Calculated properties

Within GW (G0W0 from PBE), AgF2H (R-3m) is found to have a computed Eg of 4.55 eV.